Simulation summary

| formula | space group | functional | density of states effective mass for electrons [m₀] | effective density of states in the conduction band at 300 K [cm⁻³] | energy difference between the first and second conduction bands [eV] | hole effective mass mh* [m₀] | density of states effective mass of holes [m₀] | valence band effective density of states Nv at 300 K [cm⁻³] |
|---|---|---|---|---|---|---|---|---|
| AuPa(PO4)2 | C2/m | r2SCAN | 27 | 3.4e+21 | 0.30 | 27 | 20 | 2.3e+21 |